Simulation summary

- zinc-blende AlSb, Ni(Al) center: DD-RSH-CAM d_min(Ni–Sb), q = 0 2.63 Å, Ni dopant offset from the lattice site at q = 0 0.11 Å, d_min(Ni–Sb), q = -1 2.65 Å, Ni dopant offset from the lattice site at q = -1 0.10 Å